Computed values

We ran transition-state theory on optB88-vdW//r²SCAN+rVV10 on MoOCl4 adsorbed on OH-terminated amorphous HfO2 (6.7 OH nm⁻²) (supercell area 1.19 nm², p_gas = 10 Pa) (remark: not checked against measurements; includes a rearrangement of the surface; one patch of a glass that a learned potential made) and found that its log10 of the equilibrium fractional coverage by the intact molecule, ignoring reactions (250 °C) is 0.0.